DFT results

formula; case; method; remark; result
amorphous In-Zn mixed oxide with a molar In-to-Zn ratio of 5:1; O atom (bonded to 3 In at 2.01 to 2.17 Å), no defects, quench #3; r²SCAN; "such values missed their lab check; a learned potential made the glass"; "¹⁷O QCC (C_Q) -3.64 MHz; quadrupolar asymmetry parameter η_Q 0.89"
baddeleyite (zirconium dioxide); Mo-on-Zr substitution, charge +1, spin 1/2, about C1 symmetry, nucleus: O with 1 Mo at 2.03 Å and 3 Zr at 2.20 to 2.33 Å, 2.03 Å from the atom with the most spin; HSE; -; "isotropic ¹⁷O HFCC 1.04 MHz; anisotropic ¹⁷O hyperfine coupling constant b (A∥ = a + 2b) -3.83 MHz; ¹⁷O quadrupole coupling constant -2.71 MHz; electric field gradient asymmetry parameter 0.76; N↑ − N↓ in the atom's Voronoi cell 0.018 electrons; net p-electron spin within the atom's projector augmented-wave sphere 0.002 electrons"
Ge-O bond scission by aqueous OH⁻ in GeF3-OSi(OH)3 (a model cluster for Ge silicate); with 3 extra explicit water molecules and 1 M etchant, via an associative route; r2SCAN-D4/SMD//B3LYP-D4; this method missed its lab check; "Gibbs energy change from the separated reactants to the fifth intermediate (adduct) at 25 °C -117.5 kJ mol⁻¹; ΔG(TS6, Ge–O cleavage) vs. separated reactants at 25 °C -112.0 kJ mol⁻¹; ΔG(separated reactants → product complex) at 25 °C -131.6 kJ mol⁻¹"
bilayer of GaSe-type Ga2SSe (S-Ga-Ga-Se from the bottom) on PtSe2 in AbC BaaB stacking; stacking notation starts at the bottom, capitals mark anions, common in-plane lattice imposed on the layers; LDA; not checked against measurements; "valence band edge referenced to the upper vacuum level -5.353 eV; E_CBM w.r.t. the vacuum above the top surface -4.209 eV"